Computed values

Formula, Symmetry, System, Theory, Remark, Result, experiment
In3N2As, Imm2, "(100) surface, 3.7 Å film", DFT-PBEsol, -, ionization potential (IP) 5.3 eV, -
ordered In0.5Ga0.5S0.5Se0.5, P-6m2, -, DFT-HSE06, -, calculated largest gap near E_F 1.588 eV; calculated HOMO-LUMO energy gap ΔE_HL 1.588 eV, -
Y2Re4SiGeC2, Amm2, -, PW91, -, "near-Fermi-level density of states (DOS, window half-width ≈ 0.4 eV) 0.541 states/eV per atom", -
ordered Sc0.4In0.2Al0.4N, R-3m, -, MACE-MPA-0+D3(BJ) (machine-learned potential), -, G_Hill 120.2 GPa; Young's modulus (Voigt–Reuss–Hill average) 305.6 GPa; C11 415.5 GPa; C12 167.7 GPa; C13 111.0 GPa; C33 399.0 GPa, -
dhcp Pd, P63/mmc, "(10-10) surface, 4.7 Å film", DFT-PBEsol, -, vacuum work function 5.4 eV, Pd (Fm-3m): work function = 5.12 eV (given as minus the chemical potential of the bulk metal)
Y2AsPO8, I-4m2, -, DFT-PBE, -, static dielectric constant 10, -
CrSi2 (chromium disilicide), I4/mmm, -, DFT-PBE, doubtful: it includes the strain energy of another functional's geometry, formation energy per atom -0.3 eV per atom, CrSi2 (P6222): formation enthalpy = -0.276 eV/atom (298 K)
ordered SrCa2Sn0.5Ge0.5O, Cmmm, -, DFT-PBEsol, -, density 4.094 g/cm^3; mean nearest-neighbour distance 2.600 angstrom; unit cell dimension a 9.549 angstrom; lattice parameter b 9.935 angstrom; unit-cell edge length c 4.779 angstrom; mean Sr–neighbor distance (2 nearest neighbors) 2.487 angstrom, -
Sc5InN6, C2/m, "(100) surface, 9.6 Å film", TPSS, -, E_vac − E_CBM 2.7 eV, -
GaAl5, C2/m, "neutral vacancy on the aluminum sublattice (site 3 of 3), 36-atom supercell, Ga-rich conditions", PET-MAD-S 1.6 (machine-learned potential), -, ΔE_f 0.5 eV, -
AlB2N3, Cm, "neutral aluminum on the boron site, vs. pure elements, 36 atoms/cell", PET-OMat-S (machine-learned potential), doubtful: it includes the strain energy of another functional's geometry, ΔE_f 1.3 eV, -
ordered Ge0.125Si0.875, R3, -, DFT-PBEsol, -, atomic volume 18 A^3/atom, -
TiH (titanium monohydride), Fm-3m, "hafnium atom occupying a titanium lattice site, sublattice concentration 1/16", DFT-r2SCAN, -, "near-Fermi-level density of states (DOS, window half-width ≈ 0.4 eV) 0.747 states/eV per atom", -
InGaN2, P3m1, "(11-20) surface, 6.7 Å film", MACE-MPA-0 (machine-learned potential), -, surface formation energy 1.2 J/m², -
Pb3SnO4, Pm, -, rev-vdW-DF2, -, average interlayer distance d 5.890 angstrom, -
CdHg2Zn3Se3Te3, P31m, -, revPBE, -, bulk elastic modulus 38 GPa, -